r2SCAN meta-GGA gives a (301)-oriented surface of Mg$_2$Ga$_4$Sn [I4/mmm] a surface energy of 0.7 J/m^2.